Computed values

LaPt5 [P6/mmm], +1.6% uniaxial strain along [1-100], other dimensions held; optB88-vdW (remark: doubtful); electronic density of states near the Fermi level (within about 0.2 eV): 0.776 states/eV per atom
AlGaO$_{3}$ [R3m, no. 160], -0.8% biaxial strain in the (11-20) plane; WC; reciprocal of the direction-averaged inverse hole effective mass: 0.777 m_0